DFT results

CsRuO6Cl in P-1, triclinic / DFT (r2SCAN) / largest atomic moment: 0.56 μB / magnetisation: 0.00 T / lead of parallel spins over the best other order: -10 meV per magnetic atom
strontium oxide (SrO) in P63/mmc, hexagonal / DD-r2SCANH with spin-orbit coupling / calculated band gap: 5.4 eV [experimental value: SrO (Fm-3m): band gap 6.0 eV]